Computed values

PBEsol run on LaAu2Hg2 [I4/mmm] finished: cell volume per atom = 23.1 Å3/atom
r²SCAN+D3(BJ) run on PS2 [C2/m] finished: cell volume per atom = 21.1 Å3/atom
r2SCAN run on ordered In0.5Ga0.5As [R-3m] finished: cell volume per atom = 20.9 Å3/atom
r2SCAN run on Ti2AgAl3 [P63/mmc] finished: cell volume per atom = 16.2 Å3/atom
PBEsol run on Cd2Co2Ir2ZrHf [P-4m2] finished: cell volume per atom = 15.6 Å3/atom
HSE06 run on ZnCuRbS2 [Cmme] finished: cell volume per atom = 24.0 Å3/atom
PET-OMat-S (machine-learned potential) run on BiGa3N4 [Pmm2] finished: cell volume per atom = 13.7 Å3/atom
BEEF-vdW run on TiSTe [P3m1] finished: cell volume per atom = 25.4 Å3/atom
PET-OMAD-S (machine-learned potential) run on WMoSi2C4 [P3m1] finished: cell volume per atom = 11.5 Å3/atom
PET-MAD-S 1.6 (machine-learned potential) run on MoTaTi2C3 [P-1], (010) in-plane biaxial strain of -1% finished: cell volume per atom = 11.7 Å3/atom
PBEsol run on Hg2Zn6S6TeSe [Imm2], (001) in-plane biaxial strain of +1.6% finished: cell volume per atom = 22.3 Å3/atom
PET-MAD-S 1.6 (machine-learned potential) run on NbAg2 [P6/mmm] finished: cell volume per atom = 17.4 Å3/atom